{"formula": "HfZrO₄", "sg": "P2₁", "case": "Pb on the Hf site (Pb_Hf), ordered alloy", "xc": "DD-RSH-CAM", "remark": "this charge state isn't settled", "nearest-neighbour Pb–O distance, charge state +2 [Å]": 2.04, "Pb dopant offset from the lattice site at q = +2 [Å]": 0.19}